Formula, Symmetry, Case, Theory, Remark, Defect formation energy [eV]
AlLuSi, Cmcm, "neutral vacancy on the silicon sublattice, pure-element reservoirs, 36-atom supercell", GGA-PBEsol, -, 1.68
AlPtRh2, I-4m2, "neutral vacancy on the rhodium sublattice (site 2 of 2), pure-element reservoirs, 32-atom supercell", LAK, doubtful: it includes the strain energy of another functional's geometry, 0.17
Al2Ga4PAs5, P1, "neutral aluminum self-interstitial, pure-element reservoirs, 24-atom supercell", HSE, doubtful: it includes the strain energy of another functional's geometry, 3.24
CdHgZn6Se8, P-42m, "neutral Cd interstitial, 32-atom cell, from the pure elements", r²SCAN, -, 2.21
MoVNb2, Fm-3m, "neutral molybdenum-on-vanadium antisite, pure-element reservoirs, 32-atom supercell", SevenNet-0 (machine-learned potential), -, -0.62
SnGe3, Pmm2, "neutral Ge vacancy (next to 2 Ge and 2 Sn), 32-atom cell, Sn-rich", MACE-MPA-0 (machine-learned potential), -, 1.16
YMg4Sr3, P4/mmm, "neutral vacancy on the yttrium sublattice, pure-element reservoirs, 32-atom supercell", DFT-LDA, doubtful: it includes the strain energy of another functional's geometry, 1.41
Au5Ba2As3, P-4m2, "neutral interstitial krypton, pure-element reservoirs, 30-atom supercell", GGA-PBEsol, doubtful: it relaxed to a cell whose proportions differ from the given one's by over 8%, 3.38
ordered Ta0.375Nb0.625, P4/mmm, "neutral vacancy on the niobium sublattice (site 3 of 3), 32-atom cell, Nb-rich growth conditions", GGA-PBEsol, -, 3.03
In7P2As2Sb3, I-4m2, "neutral As vacancy, 28-atom cell, from the pure elements", r²SCAN, -, 2.23
Pt2Zn3Sn2, P63/mmc, "neutral Pt vacancy (11-fold site), 42-atom cell, from the pure elements", r²SCAN+SOC, doubtful: it includes the strain energy of another functional's geometry, 2.23
Mn3CrS6, R-3, "neutral vacancy on the manganese sublattice (site 2 of 2), pure-element reservoirs, 30-atom supercell", GGA-PBEsol, -, 1.94